At the r2SCAN level, the H-O pair (H_{i}–O_{i}) in cubic yttrium oxide (Ia-3, no. 206) (q = -1) (remark: such values missed their lab check, which had only other elements) shows an initial-state Y 3d binding-energy shift from the perfect crystal (mean over 2 atoms 2.2 Å from the defect's centre) of -0.15 eV, an initial-state Y 3d binding-energy shift from the perfect crystal (one atom 2.5 Å from the defect's centre) of -0.22 eV, an initial-state Y 3d binding-energy shift from the perfect crystal (one atom 2.8 Å from the defect's centre) of -0.16 eV, an initial-state Y 3d binding-energy shift from the perfect crystal (one atom 3.8 Å from the defect's centre) of -0.35 eV, an initial-state Y 3d binding-energy shift from the perfect crystal (one atom 4.6 Å from the defect's centre) of -0.38 eV and an initial-state Y 3d binding-energy shift from the perfect crystal (one atom 4.7 Å from the defect's centre) of -0.41 eV.